DFT results

Cl-covered Si(001)-2×1, reaction SiH4(g) + Cl* → H* + SiH3Cl(g) (exchange with a surface group; the two bonds swap partners) at a surface Ge atom next to Ge, 2.36 nm² cell | r²SCAN+rVV10 (remark: other bonds change too; the saddle covers only a later part of the step) | H-Ge distance at the transition state (a bond that the reaction forms): 1.68 Å | Si-Cl distance at the transition state (a bond that the reaction forms): 2.64 Å | H-Si distance at the transition state (a bond that the reaction breaks): 1.63 Å | Ge-Cl distance at the transition state (a bond that the reaction breaks): 3.15 Å | lower bound on the transition state's imaginary frequency: 163 cm-1